Simulation summary

surface-bound OH on the mixed Si/Ti-terminated (0001) plane of Ti<sub>5</sub>Si<sub>3</sub>, A = 1.44 nm²; optB88-vdW//rev-vdW-DF2 (remark: not checked against measurements; the program warned about an electronic state); adsorbate formation energy averaged over the layer, 0.7 nm⁻², with chemical potentials set by H<sub>2</sub>O(g) and H<sub>2</sub>(g): -2.41 eV
gaseous WF3Cl2, name: dichlorotrifluorotungsten; ωB97X-D3(BJ); lowest Hirshfeld atomic spin density among the F atoms: 0.01; highest fluorine atomic spin population (Hirshfeld): 0.08; lowest Hirshfeld atomic spin density among the Cl atoms: 0.08; highest chlorine atomic spin population (Hirshfeld): 0.09
Si(100)-(2×1), with one H on each dimer atom, reaction Si-H* + Si2Cl6 → Si-Si(SiCl3)Cl2* + HCl (ligand exchange on a hydrogen-ended surface; SiCl3 = trichlorosilyl), 1.18 nm² cell; transition-state theory on ωB97M-V//r2SCAN+rVV10 (remark: not checked against measurements); log10 k (s⁻¹) for barrier crossing from the adsorbed state, 300 °C: -4.9; log10 k (s⁻¹) for barrier crossing from the adsorbed state, 400 °C: -2.2
MoS<sub>2</sub> monolayer on a polar CuInP<sub>2</sub>S<sub>6</sub> monolayer, 2×2 cell on a 1×1 polar layer, mismatch taken up by the polar layer, as its dipole flips from pointing away from MoS<sub>2</sub> to pointing at it; HSE06 on r2SCAN+rVV10 geometries (remark: not checked against measurements); shift of the MoS<sub>2</sub> valence band maximum relative to that of the polar layer: -0.481 eV; conduction-band offset shift Δ[E<sub>c</sub>(MoS<sub>2</sub>) − E<sub>c</sub>(polar layer)]: -0.535 eV; shift in mean atomic-site electrostatic potential of MoS<sub>2</sub> with respect to that of the polar layer: 0.501 V
the gas-phase dissociative ionization e⁻ + GaH2Ph → GaH2 + Ph⁺ + 2 e⁻; r2SCAN-D4//ωB97X-D3(BJ) (remark: not checked against measurements); thermodynamic threshold energy at 0 K: 11.69 eV
aqueous cleavage of the Si-O bond of SiF2-O in the ring SiF2O(SiH2O)4 (a cluster model of SiO2) by F⁻, 3 added explicit waters, c(etchant) = 1 mol/L, along the associative path; ωB97M-V/SMD//B3LYP-D4 (remark: this method missed its lab check); Gibbs energy change ΔG for forming the prereaction complex from the separated reactants at 25 °C: 22.8 kJ/mol; relative Gibbs energy of intermediate 1 (adduct, 25 °C, separated reactants = 0): -16.1 kJ/mol; ΔG(separated reactants → transition state 2) for forming the Si–O bond at 25 °C: 1.6 kJ/mol; ΔG(separated reactants → adduct Int2) at 25 °C: -7.3 kJ/mol; G(TS3, 3 H transfers) − ΣG(isolated reactants) at 25 °C: 31.7 kJ/mol; Gibbs free energy of the third intermediate (adduct) relative to the separated reactants at 25 °C: 19.0 kJ/mol
CaHgPb in P63/mmc, r2SCAN structure; r2SCAN + Boltzmann transport with a constant mean free path (remark: this method missed its lab check); ordinary R<sub>H</sub> at 295 K (H ∥ a, low-field limit, negative if electron-like): -2.03 ×10⁻¹⁰ m³/C; ordinary part of the weak-field Hall coefficient at 295 K for H//c (R<sub>H</sub> < 0 if electron-like): -7.15 ×10⁻¹⁰ m³/C; ordinary Hall effect (OHE) coefficient averaged over orientations at 295 K (weak field, negative for electrons): -3.73 ×10⁻¹⁰ m³/C
gaseous Ru(allyl)I, name: (allyl)iodoruthenium; ωB97M-V//ωB97X-D3(BJ); Ru 4d weight in the hole orbital created by vertical ionization: 51 %; I 5p weight in the hole orbital created by vertical ionization: 42 %; RMS radius of the orbital vacated by vertical ionization: 1.9 angstrom
gaseous GaMe2(NHMe), name: dimethyl(methylamido)gallium; PBE0-D3(BJ)//ωB97X-D3(BJ); ionization energy without geometry relaxation: 8.30 eV
reduced-density amorphous InGaZnO<sub>4</sub> (ρ = 5.53 g cm⁻³), H atom (of a hydroxyl; nearest O at 0.976 and 2.21 Å; its O has Ga at 1.88 Å (which has 4 O), Zn at 2.09 Å (4 O), Zn at 2.12 Å (5 O)) at interstitial H (charge +1; as a hydroxyl; nearest metals Ga at 2.3 Å, Zn at 2.6 Å, Zn at 2.7 Å, Ga at 2.9 Å and In at 3.1 Å); r²SCAN (remark: such values missed their lab check, which had only other elements; a learned potential made the glass); quadrupolar coupling C_Q(²H): 0.266 MHz; EFG asymmetry parameter η: 0.05
PdI + I⁻ channel of DEA to gaseous PdI<sub>2</sub>; B2GP-PLYP-D3(BJ)//ωB97X-D3(BJ) (remark: not checked against measurements); thermodynamic threshold energy at 0 K: -1.02 eV
a-In-Zn-O (cation ratio In:Zn = 1:2), O atom (bonded to 1 In and 3 Zn; 3.03 Å from the defect) at an O vacancy (charge +2; the missing O was bonded to 1 In and 3 Zn; nearest metals Zn at 2.0 Å, Zn at 2.2 Å, In at 2.4 Å, Zn at 2.7 Å and Zn at 3.3 Å); HSE06 on r2SCAN geometries (remark: such values missed their lab check; a learned potential made the glass; includes a lasting rearrangement of the glass); ¹⁷O quadrupole coupling C_Q (eQV_zz/h): 3.02 MHz
one Pb atom on a free-standing trigonal-prismatic (1H) WSe<sub>2</sub> monolayer lacking one Se atom in the upper face and the Se atom directly beneath it; RPBE on r2SCAN+rVV10 geometries (remark: the same calculation in r2SCAN+rVV10 missed its lab check); binding energy at the most stable site, relative to the free atom (positive = bound): 1.81 eV; relative energy of the permeation transition state (reference: isolated atom): 2.08 eV; most favorable site energy, adatom on the perfect sheet as reference: -1.39 eV; energy at the top of the pass-through path measured from the adatom state on the pristine monolayer: 2.50 eV
unmodified gold (111), ordered monolayer of the alkyne C20H38 (R-C≡CH → RCC* + ½ H2, R = octadecyl), Γ = 4.58 molecules nm⁻², 1/cell; r2SCAN+rVV10 on rev-vdW-DF2 geometries (remark: not checked against measurements; without the herringbone reconstruction); reaction energy per molecule relative to the uncoated surface and gas-phase molecules (negative = favorable): -1.38 eV; work function of the bare surface: 5.25 eV
a-In-Ga-O (cation ratio In:Ga = 1:1), O atom (neighbours Ga at 1.88 Å (which has 3 O), In at 2.12 Å (6 O), In at 2.17 Å (6 O); 3.1 Å from the defect) at an O vacancy (charge 0; the missing O was bonded to 1 In and 2 Ga; nearest metals Ga at 1.5 Å, Ga at 1.6 Å, In at 2.3 Å, In at 3.5 Å and Ga at 3.6 Å); LAK with a full core hole on r2SCAN geometries (remark: such values missed their lab check; a learned potential made the glass; includes a lasting rearrangement of the glass); O K-edge absorption onset shift relative to the same atom without the defect: -0.26 eV; O K-edge XAS centroid shift vs. the same atom in the defect-free structure: 0.08 eV
α-cristobalite SiO<sub>2</sub>(101) slab with 1.2 HF nm⁻² adsorbed on its F-covered face (initially 4.9 F nm⁻²), cell area 1.63 nm²; r2SCAN+rVV10 (remark: a rebuilt layer, which a real surface needn't reach); vacuum level shift relative to the unmodified surface, referenced to the electrostatic potential deep in the slab: -0.22 eV
amorphous HfO<sub>2</sub> with 6.7 OH groups/nm², C atom (bonded to 3 H and C) of intact adsorbed butanal, adsorbed at a surface density of 0.84 × 10¹⁴ per cm²; HSE06 ΔSCF on r2SCAN+rVV10 geometries (remark: its lab check passed, but had no case like this; one small patch, and a learned potential made the glass; a bond of the surface opens); C 1s core-electron binding energy (CEBE) from the adsorbate-free substrate's vacuum level on a scale anchored to one measured line: 289.68 eV
the aqueous cleavage of the Zr-O bond of Zr(OH)3-OZr(OH)3 (a cluster model of ZrO2) by H2PO4⁻, 3 further explicit waters, etchant at 1 mol/L, a path on which the metal first binds the new group; ωB97M-V/SMD//B3LYP-D4 (remark: this method missed its lab check; includes the metal's uptake of water; the metal may hold too few waters; forms with a further bridge, which can be much lower, were left out); electronic energy of the third intermediate relative to the separated reactants (with the bond whole and a new group other than water on the metal): -200.9 kJ/mol; relative electronic energy of TS4 (Zr–O bond breaking, separated reactants set to zero): -150.5 kJ/mol; electronic energy of the post-reactive complex measured from the reactants at infinite separation: -154.9 kJ/mol
dititanium nitride in P4<sub>2</sub>/mnm, N-site Mn (Mn<sub>N</sub>); r²SCAN (remark: not checked against measurements); E<sub>sol</sub>(Mn) vs. bulk Mn and N<sub>2</sub>: 7.05 eV
Ru_Ti in TiSi<sub>2</sub>(131) (C54 phase, Si/Ti termination, site depth 2.8 Å), crystal axes a, b, c in order of increasing length; BEEF-vdW on rescaled rev-vdW-DF2 geometries (remark: the same calculation in rev-vdW-DF2 missed its lab check on pure metals); substitutional energy of Ru at the Ti site (μ_Ru and μ_Ti from the pure solids): 0.43 eV; segregation energy relative to the equivalent site 4.6 Å below the surface (negative if this site is favored): 0.20 eV
clean RuAl(110) surface, surface Ru atom (bonded to 6 Al and 4 Ru, and to C of the adsorbate; 0.1 Å above the adsorbate-free surface's top heavy atom; one of 2 alike) beside intact adsorbed CF, adsorbed at a surface density of 1.00 × 10¹⁴ per cm²; r2SCAN+rVV10 (remark: at best metastable, as a reacted form is lower); minimum bond distance r<sub>min</sub>(Ru–Al): 2.60 angstrom; Ru-Al bond length (max): 2.69 angstrom; shortest Ru–Ru bond: 2.89 angstrom; largest bonded Ru–Ru distance: 3.02 angstrom; Ru–C bond length to the adsorbate: 1.92 angstrom
unmodified ruthenium (0001), ordered monolayer of the phosphonic acid C4H11O3P (R-PO(OH)2 → RPO3* + H2, R = butyl), Γ = 3.17 molecules nm⁻², 1/cell; optB88-vdW on rev-vdW-DF2 geometries (remark: this kind of calculation missed its lab check; such changes were mostly too negative; noisy by about 0.05 eV); coating-induced work function change: -0.84 eV
non-crystalline SiOCN with 11 atom % H (represented by Si<sub>40</sub>O<sub>40</sub>N<sub>18</sub>C<sub>10</sub>H<sub>14</sub>), reaction Si-N + HCl → Si-Cl + H-N of one molecule with one Si-N bond, one representative 1.81 Å bond, attacked Si coordinated by 2 O and 2 N, leaving N by 3 Si at 106° and 127° to that bond; r2SCAN+rVV10 (remark: this method missed its lab check on reaction energies; the glass is a bond-switching model); Gibbs free energy of reaction at 25 °C with each gas at 1 bar: 1.45 eV; Gibbs free energy of reaction at 400 °C with each gas at 1 bar: 2.06 eV; Gibbs free energy of reaction at 900 °C with each gas at 1 bar: 2.84 eV
the aqueous oxidation of the Si-H bond of SiH(GeH3)2-H (a cluster model of SiGe) by HO2⁻, 3 further explicit waters, etchant at 1 mol/L, multistep oxidation; ωB97M-V/C-PCM//B3LYP-D4 (remark: this method missed its lab check; the change with temperature is unreliable); log10 of the pseudo-first-order Eyring rate constant per bond in s⁻¹ at 80 °C and 1 mol/L etchant: -0.2
bare Mo(110) slab, tricarbonyl(trimethylenemethane)ruthenium adsorbed on a full inhibitor layer of acetylacetone (enol) (bound by Hacac → C5H7O2* + ½ H2; 3.3 per nm²), supercell area of 1.54 nm²; r2SCAN+rVV10 (remark: not checked against measurements); adsorption energy for molecular (undissociated) adsorption, negative if favourable: -0.54 eV
substitutional fluorine impurity (F_O) in amorphous In-Ga-Zn-O of composition In:Ga:Zn = 4:2:3, host O site (original neighbors: Ga 1.80 Å, Zn 1.89 Å, In 2.14 Å), Fermi level: CBM, references: 1/2 F<sub>2</sub>, 1/2 O<sub>2</sub>; HISS (remark: a learned potential made the glass; not checked against measurements; one site in one model; the ion has left its site, so it's more like an interstitial near a neutral vacancy); E<sub>form</sub>, charge state -1: 0.57 eV
anatase TiO<sub>2</sub> co-doped with 1 Y substituting for Ti and 1 interstitial H per 16 formula units, minimum-energy configuration among those sampled, fully optimized, Pm symmetry, axes as in undistorted anatase, ordered a ≤ b; PBEsol on r2SCAN+rVV10 geometries (remark: not checked against measurements); average Born effective charge of O along the a axis: -3.07 e; ⟨Z*<sub>bb</sub>⟩ of O: -3.14 e; Born effective charge along c averaged over all O ions: -2.76 e; average Born effective charge of H along the a axis: 0.49 e; ⟨Z*<sub>bb</sub>⟩ of H: 0.64 e; Born effective charge along c averaged over all H ions: 0.39 e
(2×1) oxygen-covered W(110) surface (½ ML in threefold sites), reaction aniline → NHPh* + H* (by N-H scission, on the surface's metal atoms), supercell area of 1.13 nm²; r2SCAN+rVV10; partial charge of the reacting W atom at the transition state from Bader analysis: 0.53 e; partial charge of the reacting N atom at the transition state from Bader analysis: -1.18 e; partial charge of the reacting H atom at the transition state from Bader analysis: 0.06 e
palladium hydride in Fm-3m; rev-vdW-DF2 (remark: has imaginary modes); closest H–H separation: 2.908 angstrom; closest H-Pd contact: 2.056 angstrom; closest Pd–Pd separation: 2.908 angstrom
amorphous oxide with a metal composition of In:Ga:Zn = 2:1:1, O atom (bonded to 1 In, 1 Ga and 1 Zn; 3.60 Å from the defect) at interstitial H (charge -1; as a hydroxyl; nearest metals In at 2.4 Å, In at 2.6 Å, Zn at 2.6 Å, In at 2.6 Å and In at 3.3 Å); r²SCAN (remark: such values missed their lab check; a learned potential made the glass; it may ionize in a larger cell; metals trap two of the electrons, and in HSE06 such forms are almost never as stable as charge +1); ¹⁷O quadrupole coupling C_Q (eQV_zz/h): 5.71 MHz; EFG asymmetry parameter η: 0.62
GeAsSe in Pnna, Cu interstitial (Cu<sub>i</sub>), dopant-favourable growth limit, μ_Cu − μ_Cu(elemental) = -0.12 eV; r2SCAN+rVV10 with HSE06 band edges (remark: not converged with the cell's size; a lower state may be missing; not checked against measurements); defect formation energy of the -1 charge state for E<sub>F</sub> at the valence band edge: 3.22 eV
BaTiO<sub>3</sub> perovskite, R3m structure at its equilibrium lattice parameters; r2SCAN+rVV10 (remark: not checked against measurements); mean barium–ligand distance: 2.829 angstrom; effective coordination number of Ba: 11.9; mean titanium–ligand distance: 1.952 angstrom; effective coordination number of Ti: 5.1